Simulation summary

NaCu2SnF8 (space group Cmmm), 119Sn Mössbauer spectrum; DFT (r2SCAN); Sn isomer shift relative to CaSnO₃ or SnO₂ -0.13 mm/s; electric quadrupole splitting at the tin nucleus -0.80 mm/s; main component V_zz of the EFG tensor at Sn 9.60 ×10²¹ V/m²; η_Q(Sn) 0.23